We ran PBEsol on Cu<sub>2</sub>Au<sub>2</sub>In<sub>5</sub>Sn<sub>3</sub> (Fmm2) and found that its enthalpy of formation is -0.13 eV/atom.
We ran mBEEF on a neutral Cd vacancy (site 3 of 5) in Cd<sub>5</sub>Hg<sub>2</sub>ZnS<sub>8</sub> (Cm) (48 atoms/cell) (remark: doubtful: the moment doesn't fit the electron count, so bands are partly filled on this k-mesh) and found that its net spin magnetic moment per cell is 1.033 μ_B and its maximum site-projected spin moment is 0.186 μ_B.
We ran PET-OMAD-S (machine-learned potential) on La<sub>3</sub>Pt<sub>4</sub>Cd<sub>4</sub> (Immm) and found that its volume is 22.6 Å³/atom.
When a (001) film of Ni4ZnO5 (about 7 Å thick ({110} on the underlying cubic axes), with Co for the outermost Ni) is calculated with r²SCAN (remark: doubtful), the electron affinity is 3.72 eV.